Simulation summary

With DFT-r2SCAN, we obtain for Sr2Au6ZnAl (C2/m) an average interband ε₂ between 800 and 2500 nm of 38.
With DFT-r2SCAN, we obtain for ScInGe (Cmcm) a 3d-projected electron count per Sc site in the occupied bands of 1.9, a Sc 3d-band center vs. E_F (occupied states) of -1.90 eV, a 5s-projected electron count per In site in the occupied bands of 1.1, an In 5s-band center vs. E_F (occupied states) of -6.03 eV, a 5p-projected electron count per In site in the occupied bands of 2.1 and an In 5p-band center vs. E_F (occupied states) of -4.18 eV.
Calculations on NdPS4 (I41/acd) with DFT-r2SCAN yield a mean Bader atomic volume of neodymium of 19.3 Å^3, a mean Bader atomic volume of phosphorus of 10.0 Å^3 and a mean Bader atomic volume of sulfur of 29.1 Å^3.
Calculations on Y2PtAg (Fm-3m) with DFT-r2SCAN yield a mean Bader atomic volume of yttrium of 15.5 Å^3, a mean Bader atomic volume of platinum of 32.0 Å^3 and a mean Bader atomic volume of silver of 25.7 Å^3.
Calculations on calcium copper oxychloride (I4/mmm) with DFT-r2SCAN yield a compression modulus of 57 GPa.
Calculations on La3Al4Ge6 (P-3m1) with DFT-r2SCAN yield a σ_abs/V for a small spherical nanoparticle in water at λ = 400–700 nm of 12 μm²/μm³ and a σ_abs/V for a small spherical nanoparticle in water at λ = 700–1350 nm of 6.5 μm²/μm³.
With DFT-r2SCAN, we obtain for YScMgGa (F-43m) a plasma energy of 2.95 eV, a root-mean-square Fermi velocity of 3.44 ×10⁵ m/s and a product of resistivity and mean free path of 20.2 ×10⁻¹⁶ Ω m².
With r2SCAN+U, we obtain for Cs2UOI5 (I4mm) a m_h* (ab plane) of 1.5 m_0 and a m*_h,∥c of 1.1 m_0.
Calculations on RbAg2VCl8 (P-1) with r2SCAN+rVV10 yield an average Rb Bader charge of 0.88 e, an average Ag Bader charge of 0.72 e, an average V Bader charge of 1.91 e and an average Cl Bader charge of -0.53 e.
With r2SCAN+rVV10, we obtain for Ba3NSe (C2/c) an elastic shear modulus of 10.8 GPa, a Young's modulus (Y) of 28.2 GPa, a Poisson's ratio of 0.30, a density of 4.68 g/cc, an incompressibility K of 22.2 GPa and a universal anisotropy of 0.82.
Calculations on La3Pt2Ag2Ge4 (Immm) with DFT-r2SCAN yield a density of states at the Fermi energy including spin-orbit interaction of 0.57 per eV per atom.
Calculations on ordered K1.5Na0.5Se (Ibam) with r2SCAN+rVV10 yield a m_e* of 0.30 m_0.
With DFT-r2SCAN, we obtain for Zr5AlPb2 (I4/mcm) an elastic shear modulus of 55.5 GPa, a Young's modulus (Y) of 142 GPa, a Poisson's ratio of 0.28, a density of 8.33 g/cc, an incompressibility K of 106 GPa and a universal anisotropy of 0.14.
With r2SCAN shifted to the HSE06 gap, we obtain for hexagonal RbMgF3 (P63/mmc) a refractive index in the long-wavelength limit of 1.44, a high-frequency dielectric constant of 2.07, an optical constant n at 589 nm of 1.44, a double refraction at long wavelengths of 0.001, an optical birefringence at 589 nm of 0.001 and a ν_d of 120.
Calculations on Y2Mo2Ge2C (C2/m) with DFT-r2SCAN yield a PDOS(E_F) of yttrium 4d orbitals per eV per atom of Y of 0.21, a PDOS(E_F) of molybdenum 4d orbitals per eV per atom of Mo of 0.51, a PDOS(E_F) of germanium 4s orbitals per eV per atom of Ge of 0.009, a PDOS(E_F) of germanium 4p orbitals per eV per atom of Ge of 0.074 and a PDOS(E_F) of carbon 2p orbitals per eV per atom of C of 0.054.
With DFT-r2SCAN, we obtain for Ba2AgGa7 (P-4m2) a plasma energy of 4.22 eV, a root-mean-square Fermi velocity of 6.75 ×10⁵ m/s, a product of resistivity and mean free path of 19.8 ×10⁻¹⁶ Ω m², a smallest intraband plasma frequency of 2.90 eV, a largest intraband plasma frequency of 4.75 eV and a figure of merit ρλ along the optimal transport axis of 15.9 ×10⁻¹⁶ Ω m².